First-principles data

We ran ωB97M-V//ωB97X-D3(BJ) on loss of NiPr2 from gas-phase GaH2(NiPr2)⁺ to form GaH2⁺ (remark: not checked against measurements) and found that its fragmentation energy at 0 K is 2.89 eV.

When the gas-phase dissociative ionization e⁻ + CuCl(C2Me2) → Cu(C2Me2) + Cl⁺ + 2 e⁻ (C2Me2: 2-butyne) is calculated with B2GP-PLYP-D3(BJ)//ωB97X-D3(BJ) (remark: not checked against measurements), the thermochemical threshold at 0 K is 17.98 eV.

When Li3In2 (R-3m) (r2SCAN-optimized geometry) is calculated with HSE06 + Boltzmann transport with a constant mean free path (remark: the same calculation in r2SCAN missed its lab check), the 295 K Hall concentration (unsigned, from the mean Hall coefficient) is 1.73 ×10²² cm⁻³ and the Hall mobility μ_H at 295 K per nanometer of mean free path is 2.10 cm²/Vs.

We ran r2SCAN+rVV10 on the reaction Si-N + HF → Si-F + H-N of one molecule with one Si-N bond in Hf2Si2O5N2 with an amorphous structure (one representative 1.7 Å bond, attacked Si coordinated by 2 O and 2 N, leaving N by 3 Si at 122° and 123° to that bond) (remark: a learned potential made the glass; the attacked bond doesn't fully break; a higher saddle may lie on the way) and found that its zero-point vibrational energy (ZPVE) correction to the saddle-point energy relative to the free molecule and the gas-free glass is 0.03 eV.

When gaseous MoO2Br (name: bromodioxomolybdenum) is calculated with ωB97X-D3(BJ), the q_Hirshfeld(Mo) is 0.83 e, the Hirshfeld charge per O atom is -0.33 e, the q_Hirshfeld(Br) is -0.16 e, the spin population (Hirshfeld) of the molybdenum atom is 0.92, the integrated spin density on each O atom (Hirshfeld partitioning) is 0.03 and the spin population (Hirshfeld) of the bromine atom is 0.01.

We ran CCSD(T)//ωB97X-D3(BJ) on the gas-phase ion-pair formation e⁻ + BCl2(OEt) → BCl2⁻ + OEt⁺ (rearranged) + e⁻ (remark: not checked against measurements) and found that its thermochemical threshold at 0 K is 10.75 eV.

When a Zn atom (bonded to 5 O; 3.24 Å from the defect) at an O vacancy (charge +2; the missing O was bonded to 2 In and 2 Ga; nearest metals In at 2.2 Å, In at 2.5 Å, Ga at 2.5 Å, Ga at 2.6 Å and In at 3.0 Å) in amorphous InGaZnO_x (In/Ga/Zn molar ratio 2/1/1) is calculated with r2SCAN meta-GGA (remark: such values missed their lab check; a learned potential made the glass; includes a lasting rearrangement of the glass), the zinc-67 quadrupolar coupling C_Q is 19.6 MHz and the asymmetry parameter η of the electric field gradient tensor is 0.19.

When gaseous ZrI (name: zirconium monoiodide) is calculated with ωB97M-V//ωB97X-D3(BJ) (remark: not checked against measurements; a ground state's spin is unsure), the adiabatic ionisation energy is 6.46 eV and the adiabatic EA is 1.26 eV.

When the reaction NiCp(NO)(g) + 2 SiH3CH3(g) → NiSi2(s) + CpH(g) + 3/2 H2(g) + NO(g) + 2 CH4(g) is calculated with ωB97M-V with measured sublimation enthalpies and rev-vdW-DF2's formation energy of the solid (remark: this method missed its lab check), the ΔH_r at 298 K is -2.27 eV.

We ran scalar-relativistic r2SCAN on an isolated neutral N–Ge atom pair (in the lowest electronic state located) and found that its energy of the highest occupied orbital at an internuclear distance of 1.5 Å is -7.24 eV.

We ran LAK on r2SCAN geometries on an O atom (bonded to 4 In at 2.11 to 2.29 Å) in indium gallium oxide (amorphous, 1 In per 2 Ga) (defect-free quenched configuration #2) (remark: such values missed their lab check; a learned potential made the glass) and found that its ¹⁷O quadrupolar coupling constant C_Q is 2.39 MHz.

We ran ωB97M-V//r2SCAN+rVV10 with a CCSD(T) cluster correction on the etch step (*Si)SiCl3 + HCl(g) → *SiH + SiCl4(g) (HCl breaking the last Si-Si back bond) on mono-H-terminated Si(111), one H per top-layer Si (1.15 nm² supercell) (remark: r2SCAN+rVV10 missed its lab check on barriers) and found that its intrinsic activation energy (relative to the adsorbed reactant) is 2.47 eV, its ΔE_TS (relative to the separated reactants) is 2.27 eV, its activation energy of the reverse reaction, measured from the adsorbed products is 2.88 eV and its effective barrier including desorption, defined as the largest rise from any state to a later state is 2.47 eV.